Computed values

ZrSSe (P3m1) | TPSS (remark: doubtful: it includes the strain energy of another functional's geometry) | formation energy -1.5 eV/atom
PtMoSe₂Te₂ (Pm) | rev-vdW-DF2 | formation energy -0.2 eV/atom
PtNi₃Ge₂Si₂ (Pm) | PBE | formation energy -0.4 eV/atom
FeCoF₄ (Cmmm) | revPBE | formation energy -1.9 eV/atom
TaMo₃S₆Se₂ (Pm) | PBE+D3(BJ) | formation energy -1.0 eV/atom
Ba₃Ca₃AlBiO₂ (P-4m2) | PBE | formation energy -1.3 eV/atom
GaAl (Aem2) | PBE+D3(BJ) | formation energy 0.1 eV/atom
Ga7P4As3 (Cm) | revPBE (remark: doubtful: it includes the strain energy of another functional's geometry) | formation energy -0.4 eV/atom